Computed values

RPBE on rescaled r2SCAN geometries predicts that N trapped at a vacancy of Nb in NbAl3 in I4/mmm (remark: not checked against measurements) has a log₁₀ cv for 50% N trapping at 100 °C (cv in vacancies per host atom) of -17.6, a log₁₀ cv for 50% N trapping at 400 °C (cv in vacancies per host atom) of -10.1 and a log₁₀ cv for 50% N trapping at 800 °C (cv in vacancies per host atom) of -6.6.